We ran r2SCAN meta-GGA on Ca2TiRuO6 in P4/mmm (on the lattice of Sr2TiRuO6) (remark: doubtful) and found that its largest local spin magnetic moment μ_spin is 1.123 Bohr magnetons.

When rhombohedral FeBiO3 is calculated with r2SCAN meta-GGA, the largest local spin magnetic moment μ_spin is 3.944 Bohr magnetons. Measurements on FeBiO3 (R3c) find an ordered moment of 3.75 μB (R3c, for Fe).

We ran HSE06 hybrid DFT on a sheet of NiO (remark: doubtful: the k-mesh, or the interpolation on it, may be too coarse) and found that its largest local spin magnetic moment μ_spin is 0.930 Bohr magnetons.

We ran LDA+U on AlFeLa2O6 in R-3 (remark: not the ground state) and found that its largest local spin magnetic moment μ_spin is 4.315 Bohr magnetons.

We ran DFT (PBE) on W2CoFeO8 in P2 (+3% biaxial strain parallel to (001)) and found that its largest local spin magnetic moment μ_spin is 3.707 Bohr magnetons, its energy relative to the unstrained structure is 12.59 meV atom⁻¹ and its average in-plane stress (tensile positive) is 6.208 GPa.

When Co3SSe2 in P4/nmm (at the lattice parameters of Fe3SSe2) is calculated with rev-vdW-DF2, the largest local spin magnetic moment μ_spin is 0.286 Bohr magnetons.

We ran DFT-LDA on ordered MnSe0.75Te0.25 in Pmm2 (-3.6% axial strain along [100] at fixed cross-section) and found that its largest local spin magnetic moment μ_spin is 3.797 Bohr magnetons.

We ran rSCAN on TiV2HfO8 in Pm (at 8 GPa) and found that its largest local spin magnetic moment μ_spin is 1.044 Bohr magnetons.

When orthorhombic NiYO3 is calculated with HSE03, the largest local spin magnetic moment μ_spin is 1.158 Bohr magnetons. Experimentally, NiYO3 (phase not stated) has an ordered moment of 0.7 μB (for Ni, Ni4+ site, contracted octahedra, neutron diffraction).

We ran DFT (PBE) on a two-dimensional crystal of MnCl3 and found that its largest local spin magnetic moment μ_spin is 4.182 Bohr magnetons.

We ran r2SCAN meta-GGA on Cr2SrO5 in C2/m and found that its largest local spin magnetic moment μ_spin is 2.750 Bohr magnetons.

When IrSrBa2O6 in Fm-3m is calculated with DFT (PBEsol), the largest local spin magnetic moment μ_spin is 1.380 Bohr magnetons.

We ran r2SCAN meta-GGA on MnLa2SrO5 in I4/mcm and found that its largest local spin magnetic moment μ_spin is 4.290 Bohr magnetons.

We ran PBE+U on Mn4Ag3KF12 in Amm2 and found that its largest local spin magnetic moment μ_spin is 4.660 Bohr magnetons.

We ran r2SCAN+rVV10 on spinel Cr2HgS4 (-3% uniaxial deformation along [001]) and found that its largest local spin magnetic moment μ_spin is 3.026 Bohr magnetons. Experimentally, unstrained Cr2HgS4 (Fd-3m) has an ordered moment of 2.71 μB (for Cr, 4.2 K).

When In4NiBa in Pmma is calculated with DFT (PBE), the largest local spin magnetic moment μ_spin is 0.000 Bohr magnetons.